{"compound": "ordered In₀.₈₇₅Ga₀.₁₂₅As₀.₆₂₅Sb₀.₃₇₅", "space_group": "Pm, #6", "system": "Se_As defect (site 4 of 5), 1 in 10", "method": "HSE", "calculated energy separation between the highest filled and lowest empty states [eV]": 0.000}
{"compound": "ordered In₀.₅Ga₀.₂₅Al₀.₂₅As", "space_group": "I-42m, #121", "system": "neutral Ga_Al defect, 40-atom cell", "method": "DFT-LDA", "calculated energy separation between the highest filled and lowest empty states [eV]": 0.104}
{"compound": "ordered Sn₀.₀₆₂₅Ge₀.₀₆₂₅Si₀.₈₇₅", "space_group": "F-43m, #216", "system": "neutral Sn_Si defect (next to 3 Si and 1 Sn), 32-atom cell", "method": "GFN1-xTB (tight binding)", "calculated energy separation between the highest filled and lowest empty states [eV]": 0.122}
{"compound": "NaCdSb", "space_group": "P4/nmm", "system": "neutral Cd-on-Sb antisite, 24-atom cell", "method": "HSE", "calculated energy separation between the highest filled and lowest empty states [eV]": 0.000}
{"compound": "CaO₄Cl₂", "system": "neutral V_Cl defect in a sheet, 28-atom cell", "method": "HSE", "calculated energy separation between the highest filled and lowest empty states [eV]": 2.881, "total magnetization of the cell [Bohr magnetons]": 1, "highest spin magnetic moment among all atomic sites [Bohr magnetons]": 0.347}
{"compound": "rhombohedral arsenic telluride", "system": "Rh_As defect, 1 in 14", "method": "rVV10", "calculated energy separation between the highest filled and lowest empty states [eV]": 0.160}
{"compound": "ordered AlP₀.₂₅As₀.₂₅Sb₀.₅", "space_group": "P3m1, #156", "system": "neutral V_P defect, 32-atom cell", "method": "r²SCAN", "remark": "doubtful: the moment doesn't fit the electron count, so bands are partly filled on this k-mesh", "calculated energy separation between the highest filled and lowest empty states [eV]": 0.000}
{"compound": "ordered In₀.₄Ga₀.₆As₀.₂Sb₀.₈", "space_group": "Cm, #8", "system": "neutral V_Ga defect (site 3 of 3), 30-atom cell", "method": "DFT-LDA", "remark": "doubtful: the moment doesn't fit the electron count, so bands are partly filled on this k-mesh", "calculated energy separation between the highest filled and lowest empty states [eV]": 0.000}
{"compound": "NiRhF6", "space_group": "R-3", "method": "r²SCAN", "calculated energy separation between the highest filled and lowest empty states [eV]": 0.247}
{"compound": "In₄Sn₃O₁₂", "space_group": "P1, #1", "system": "Mg_In defect (site 3 of 4), 1 in 8", "method": "DFT-LDA", "calculated energy separation between the highest filled and lowest empty states [eV]": 0.284}
{"compound": "ordered Mg₀.₂₅Zn₀.₇₅Se₀.₇₅Te₀.₂₅", "space_group": "P3m1, #156", "system": "Bi_Te defect, 1 in 4", "method": "HSEsol", "calculated energy separation between the highest filled and lowest empty states [eV]": 0.000}
{"compound": "Ge4Sb4S5Te5", "space_group": "Cm", "method": "HSE", "calculated energy separation between the highest filled and lowest empty states [eV]": 0.030}